Computed values

1. Mo (molybdenum) (Im3̄m), complex of off-centre F_Mo with one N interstitial, 108-site cell, pair separation 2.66 Å, no common host neighbours, F with 4 and N with 5 Mo neighbours: r2SCAN shortest N-Mo distance 1.92 Å